Simulation summary

Formula, Case, Functional, Remark, Zr 3d5/2 core-level shift with respect to the substrate line [eV], Zr 3d5/2 initial-state shift vs. the substrate line [eV], Screening component of the substrate-referenced zirconium 3d5/2 binding-energy shift [eV]
hydroxylated m-ZrO2(-111) at a bridging OH coverage of 4.5 nm⁻², "surface Zr atom (bonded to 6 O, and to N of the adsorbate; 1.5 Å below the adsorbate-free surface's top heavy atom; one of 2 alike) beside the adsorbed product of the step O-H* + Zr(NEtMe)4 → O-Zr(NEtMe)3* + HNEtMe, areal coverage of 0.75 per square nanometer", r2SCAN ΔSCF on r2SCAN+rVV10 geometries, "its lab check passed, but had no case like this; the product may have lower forms; less sure for a transition metal in a compound", -0.04, 0.00, -0.04